DFT results

BaCu6As2 (P4/mmm)
functional: r2SCAN
unscreened Drude plasma frequency ħω_p: 4.45 eV
unscreened plasma energy (minimum over polarisation directions): 3.63 eV
first (lowest) plasmon energy: 12.76 eV
total solar absorptance of an opaque surface: 48 %
T_vis of a 10 nm film: 35 %
bandwidth of hyperbolic dispersion: 0.00 eV

aluminium (Al) (No. 139)
functional: r2SCAN
unscreened Drude plasma frequency ħω_p: 13.27 eV
unscreened plasma energy (minimum over polarisation directions): 12.10 eV
first (lowest) plasmon energy: 15.83 eV
negative of the ratio of the real to the imaginary part of the permittivity at 633 nm: 3.8
total solar absorptance of an opaque surface: 7 %
T_vis of a 10 nm film: 9 %
expt.: Al (Fm-3m): plasma energy = 14.8 eV

Sc-Rh-In compound Sc8RhIn3 (No. 186)
functional: r2SCAN
unscreened Drude plasma frequency ħω_p: 1.00 eV
unscreened plasma energy (minimum over polarisation directions): 0.84 eV
first (lowest) plasmon energy: 12.89 eV
negative of the ratio of the real to the imaginary part of the permittivity at 633 nm: 0.03
total solar absorptance of an opaque surface: 46 %
T_vis of a 10 nm film: 29 %

Sr2Pd6InSb (C2/m)
functional: r2SCAN
unscreened Drude plasma frequency ħω_p: 3.02 eV
unscreened plasma energy (minimum over polarisation directions): 2.53 eV
first (lowest) plasmon energy: 8.92 eV
total solar absorptance of an opaque surface: 45 %
T_vis of a 10 nm film: 27 %
bandwidth of hyperbolic dispersion: 0.00 eV

IrCuGa2 (Cmme)
functional: r2SCAN
unscreened Drude plasma frequency ħω_p: 2.19 eV
unscreened plasma energy (minimum over polarisation directions): 1.99 eV
first (lowest) plasmon energy: 18.00 eV
onset of interband transitions: 0.42 eV
total solar absorptance of an opaque surface: 48 %
T_vis of a 10 nm film: 18 %

Zr-Rh-Ir compound Zr2RhIr (No. 63)
functional: r2SCAN
unscreened Drude plasma frequency ħω_p: 4.07 eV
unscreened plasma energy (minimum over polarisation directions): 2.43 eV
first (lowest) plasmon energy: 13.02 eV
total solar absorptance of an opaque surface: 44 %
T_vis of a 10 nm film: 23 %
bandwidth of hyperbolic dispersion: 0.00 eV

Y-Cu-Au compound YCuAu (No. 63)
functional: r2SCAN
unscreened Drude plasma frequency ħω_p: 4.41 eV
unscreened plasma energy (minimum over polarisation directions): 3.73 eV
first (lowest) plasmon energy: 11.40 eV
negative of the ratio of the real to the imaginary part of the permittivity at 633 nm: 0.04
total solar absorptance of an opaque surface: 43 %
T_vis of a 10 nm film: 32 %

magnesium hafnium nitride MgHf3N4 (No. 221)
functional: r2SCAN
unscreened Drude plasma frequency ħω_p: 6.70 eV
first (lowest) plasmon energy: 2.74 eV
extent of the optically clear region above the plasmon energy: 1.01 eV
negative of the ratio of the real to the imaginary part of the permittivity at 633 nm: 0.93
total solar absorptance of an opaque surface: 31 %
T_vis of a 10 nm film: 69 %

Sr3Mg4Pt4 (Immm)
functional: r2SCAN
unscreened Drude plasma frequency ħω_p: 3.60 eV
unscreened plasma energy (minimum over polarisation directions): 2.64 eV
first (lowest) plasmon energy: 6.51 eV
negative of the ratio of the real to the imaginary part of the permittivity at 633 nm: 0.39
total solar absorptance of an opaque surface: 42 %
T_vis of a 10 nm film: 36 %

titanium tantalum aluminum carbide TiTa2AlC2 (No. 194)
functional: r2SCAN
unscreened Drude plasma frequency ħω_p: 3.87 eV
unscreened plasma energy (minimum over polarisation directions): 2.33 eV
first (lowest) plasmon energy: 22.18 eV
total solar absorptance of an opaque surface: 48 %
T_vis of a 10 nm film: 21 %
bandwidth of hyperbolic dispersion: 0.02 eV

lanthanum zirconium rhodium arsenide La2ZrRh4As3 (No. 115)
functional: r2SCAN
unscreened Drude plasma frequency ħω_p: 1.84 eV
unscreened plasma energy (minimum over polarisation directions): 1.62 eV
first (lowest) plasmon energy: 14.30 eV
total solar absorptance of an opaque surface: 52 %
T_vis of a 10 nm film: 27 %
bandwidth of hyperbolic dispersion: 0.00 eV

hafnium ruthenium silicide Hf2RuSi2 (No. 12)
functional: r2SCAN
unscreened Drude plasma frequency ħω_p: 2.75 eV
unscreened plasma energy (minimum over polarisation directions): 2.25 eV
first (lowest) plasmon energy: 19.57 eV
total solar absorptance of an opaque surface: 48 %
T_vis of a 10 nm film: 23 %
bandwidth of hyperbolic dispersion: 0.00 eV

Mn2Co2Ir2AlSi (P-4m2)
functional: r2SCAN
unscreened Drude plasma frequency ħω_p: 3.28 eV
first (lowest) plasmon energy: 20.07 eV
total solar absorptance of an opaque surface: 53 %
T_vis of a 10 nm film: 26 %
bandwidth of hyperbolic dispersion: 0.00 eV
mean imaginary part of the interband dielectric function from 800 to 2500 nm: 18

Zr-Rh-Al compound Zr2Rh2Al (No. 71)
functional: r2SCAN
unscreened Drude plasma frequency ħω_p: 4.34 eV
unscreened plasma energy (minimum over polarisation directions): 3.15 eV
first (lowest) plasmon energy: 13.98 eV
negative of the ratio of the real to the imaginary part of the permittivity at 633 nm: 0.03
total solar absorptance of an opaque surface: 43 %
T_vis of a 10 nm film: 30 %

Ta-Ni-Pt compound Ta2Ni2Pt (No. 127)
functional: r2SCAN
unscreened Drude plasma frequency ħω_p: 3.93 eV
unscreened plasma energy (minimum over polarisation directions): 2.67 eV
first (lowest) plasmon energy: 11.61 eV
total solar absorptance of an opaque surface: 46 %
T_vis of a 10 nm film: 22 %
bandwidth of hyperbolic dispersion: 0.00 eV

magnesium hafnium niobium nitride Mg2HfNbN4 (No. 10)
functional: r2SCAN
unscreened Drude plasma frequency ħω_p: 4.00 eV
unscreened plasma energy (minimum over polarisation directions): 2.91 eV
first (lowest) plasmon energy: 1.71 eV
extent of the optically clear region above the plasmon energy: 0.96 eV
total solar absorptance of an opaque surface: 63 %
T_vis of a 10 nm film: 88 %